Calculated properties

- monoclinic Ba4ClF7 (Pm, monoclinic): r2SCAN+D3(BJ) mean clamped-ion dielectric constant 2.447, n_avg (long-wavelength limit, mean over directions) 1.564
- SrCa2Se3 (Immm): DFT (PBEsol) mean clamped-ion dielectric constant 5.693, n_avg (long-wavelength limit, mean over directions) 2.386
- Cs4RbCuO2S (P4/mmm): r2SCAN+D4 (remark: doubtful) mean clamped-ion dielectric constant 3.275, n_avg (long-wavelength limit, mean over directions) 1.810
- cubic TlAt (Fm-3m, cubic): SOGGA (remark: doubtful) mean clamped-ion dielectric constant 8.699, n_avg (long-wavelength limit, mean over directions) 2.949
- rock-salt CaO (Fm-3m, cubic), at 12 GPa: DFT (PBEsol) mean clamped-ion dielectric constant 3.910, n_avg (long-wavelength limit, mean over directions) 1.977, linear birefringence (e-ray index minus o-ray index) 0.000 [experiment: CaO (Fm-3m) at ambient pressure: electronic permittivity 3.27; CaO (NaCl type, Fm-3m) at ambient pressure: refractive index 1.84 (average over various wavelengths)]
- Pb3Zn3Se5Te (P3m1): DFT (PBEsol) (remark: doubtful) mean clamped-ion dielectric constant 9.221, n_avg (long-wavelength limit, mean over directions) 3.037
- monoclinic H2AlCoO4 (Cm, monoclinic): r2SCAN meta-GGA mean clamped-ion dielectric constant 4.807, n_avg (long-wavelength limit, mean over directions) 2.192
- Cs2NaInBr5Cl (I4mm): DFT (PBEsol) mean clamped-ion dielectric constant 3.353, n_avg (long-wavelength limit, mean over directions) 1.831